Computed values

DFT (r2SCAN) predicts that monoclinic Co3Er2Ge5 in C2/c has a number of electrons in occupied 5d states per Er atom of 2.3, an occupied Er 5d band center relative to the Fermi level of -3.25 eV, a number of electrons in occupied 3d states per Co atom of 8.0, an occupied Co 3d band center relative to the Fermi level of -1.93 eV, a number of electrons in occupied 4s states per Ge atom of 1.4 and an occupied Ge 4s band center relative to the Fermi level of -9.23 eV.
r2SCAN+U gives tetragonal RuFe2Sr3O9 in P4/mmm a number of electrons in occupied 3d states per Fe atom of 5.7, an occupied Fe 3d band center relative to the Fermi level of -5.80 eV, a number of electrons in occupied 4d states per Ru atom of 5.6, an occupied Ru 4d band center relative to the Fermi level of -4.81 eV, a number of electrons in occupied 2p states per O atom of 5.1 and an occupied O 2p band center relative to the Fermi level of -2.94 eV.